Computed values

When CrGaO₈V₂ [C2/m] is calculated with r2SCAN meta-GGA, the formation energy is -2.4 eV atom⁻¹. When Mg₂NbO₆Sc [R3] is calculated with r2SCAN meta-GGA, the formation energy is -3.2 eV atom⁻¹. When CaSe₃Sr₂ [P3̄m1] is calculated with DFT-LDA (remark: doubtful: it includes the strain energy of another functional's geometry), the formation energy is -2.1 eV atom⁻¹. We ran r2SCAN meta-GGA on Cd₄Te₇Zn₃ [R3m] and found that its formation energy is -0.5 eV atom⁻¹.